Computed values

PET-OMat-S (machine-learned potential) gives WSi2 (Fm-3m, no. 225) an energy relative to the P6222 phase of 788.1 meV atom⁻¹.
DFT (r2SCAN) gives MoSi2 (Fm-3m, no. 225) (remark: doubtful: it includes the strain energy of another functional's geometry) an energy relative to the P6222 phase of 831.9 meV atom⁻¹.